Computed values

The (10-10) surface of zirconium(III) nitride in #194 (5.5 Å film) was studied in PBEsol, where its average distance from each atom to its closest neighbor equals 2.189 Å, its slab thickness between the outermost nuclei equals 4.048 Å and its shortest interatomic distance equals 2.170 Å.
Within WC, TiGa3 in Pm-3m is found to have a DOS within ~0.2 eV of EF of 0.554 states/eV per atom and a mean Fermi velocity ⟨vF⟩ of 5.723 10⁵ m/s.
Within LDA, an In-for-Mg substitution (site 3 of 3) in Mg5Se2Te3 in #12 (1 in 15) is found to have a substitution energy E_sub of 1.7 eV.
Within r2SCAN, a slab cut parallel to the (110) plane of columbium carbide (about 13 Å thick) is found to have a DOS within ~0.2 eV of EF of 0.414 states/eV per atom.
In2BPSb2 in #156 was studied in PBE+D3(BJ), where its DOS within ~0.2 eV of EF equals 0.138 states/eV per atom.
The (110) surface of VTaC2 in P4/mmm (6.5 Å film) was studied in PBEsol, where its average distance from each atom to its closest neighbor equals 2.082 Å, its slab thickness between the outermost nuclei equals 4.462 Å and its shortest interatomic distance equals 1.965 Å.
Within PBE, a neutral S monovacancy (site 2 of 6) in Zn3CdMg2S6 in #156 (36-atom cell) is found to have a theoretical largest Eg near the Fermi energy of 1.758 eV and a theoretical gap between the highest occupied and lowest unoccupied levels of 1.758 eV.
A Li-for-Pd substitution in L11 PtPd in #166 (1 in 16) was studied in LDA (remark: doubtful), where its DOS within ~0.4 eV of EF equals 1.413 states/eV per atom.
Within PBE, Al2Sc4YN7 in #8 is found to have an effective mass of electrons of 0.28 m_e.
Within PBEsol, the (001) surface of Sn2AuSb2 in #15 (13.0 Å film) is found to have a WF of 4.2 eV.
Al2GaInSe6 in #146 was studied in PBEsol, where its arithmetic mean of the Voigt and Reuss shear moduli equals 30.27 GPa, its VRH Young's modulus equals 79.95 GPa, its highest Γ-point phonon frequency of the simulation cell equals 295.9 cm-1 and its ΔE_mix vs. R3c InAlSe3 and R3c GaAlSe3 equals 3.123 meV per atom.
A sheet of BiScInSbTe6 was studied in PBE, where its theoretical energy band gap equals 0.2 eV.